Task: estimate the r²SCAN result for AcFeSiH [P4/nmm].
Answer: E_f -0.54 eV per atom

Q: What does r2SCAN+rVV10 give for O1 S1 Sn1 [Pnma]?
A: The atomic volume is 18.7 Å³/atom.